RhPt5Ge2 in Cm, (110) surface, slab: large by r²SCAN → *H₂O adsorption energy ΔE from r2SCAN -0.57 eV, *NH₃ adsorption energy ΔE from r2SCAN -1.12 eV, adsorption energy of H₂O relative to that of NH₃ at the r²SCAN level 0.56 eV
Cs₂PbSe₂ (cesium lead selenide) in P2₁/c by r²SCAN+rVV10 → average volume per atom 41.1 Å³/atom
Ti₃Si₅O₁₆ in P1 by r²SCANh → E_form -3.14 eV/atom
Y₃Ta₇O₂₂ (yttrium tantalum oxide) in P321 by HSE → net spin moment 0.00 μ_B/atom
Ca₂IrSi₃ (calcium iridium silicide) in P6/mmm, (10-11) facet by r²SCAN → work function φ 3.07 eV
Sr₄O₃ (strontium oxide) in Pm-3m by r²SCAN+rVV10 → density 4.67 g/cm³, ΔE vs. competing phases 121 meV/atom, cohesion energy 4.82 eV/atom, Fermi-level density of states 0.12 per eV per atom
SrSn2O3 in Pcca by r²SCAN+rVV10 → average volume per atom 22.5 Å³/atom
Be7H4Te5 in P1 by r²SCAN+rVV10 → net spin moment 0.00 μ_B/atom
Ba29MoO32 in Cmmm by r²SCAN → average volume per atom 21.4 Å³/atom
lanthanum tantalate in C2/c by GW (G0W0 from r²SCAN) → calculated band gap 6.24 eV
silicon disulfide in P4₂/nmc by HSE06+D3 → calculated direct gap Eg^dir 2.89 eV, density 2.55 g/cm³, ΔE vs. competing phases 45 meV/atom [experimental value: SiS2 (orthorhombic, Ibam): density = 2.02 g/cm³]
Cd₂SCl₂ in P-3m1 by r²SCAN+rVV10 → net spin moment 0.00 μ_B/atom
InAl₂As₃ (indium aluminum arsenide) in Cc by r²SCAN+rVV10 → average volume per atom 24.3 Å³/atom
BeZnAsI in Pna2₁, (0 1 0) facet by HSE06, as a correction to r²SCAN+rVV10 (remark: about 0.3 eV less on a face of like energy; a learned potential puts a cut that couldn't be used 0.06 J/m² lower) → HSE06 ionisation potential (IP) 6.05 eV, depth of the HSE06 conduction band minimum below the vacuum level 3.02 eV
Mg7Zn3Ni5O15 in P1 by HSE → calculated band gap 4.56 eV
Mg₂Ni₂Ta₂O₉ (magnesium nickel tantalum oxide) in Pbcn by r²SCAN+U → density 6.93 g/cm³, ΔE vs. competing phases 19 meV/atom
K₂Zn₇Sn₂As₈ (potassium zinc tin arsenide) in P-4m2 by r²SCAN+rVV10 → E_form -0.32 eV/atom
TaBO4 in I41/amd by r²SCAN → r2SCAN high-frequency relative permittivity 4.78
Hf5Os8Ga5 in Cmmm by r²SCAN → shear modulus μ 121 GPa, modulus of elasticity 309 GPa
Ba₃W₂O₉ (barium tungsten oxide) in R-3c, (01-12) facet by r²SCAN → surface energy σ 0.45 J/m2
2H-lanthanum dibromide in P6₃/mmc by r²SCAN+D4 → bulk modulus B 18 GPa
Zn₄Ta₂O₉ (zinc tantalum oxide) in C2/c, (1 0 -1) facet by r²SCAN → surface energy σ 0.95 J/m2
brannerite CeTi₂O₆, element: O by r²SCAN+U → surface oxygen vacancy formation energy 2.76 eV
Y₅Al₃Se₁₂ (yttrium aluminum selenide) in Ia-3d by HSE → calculated band gap 1.83 eV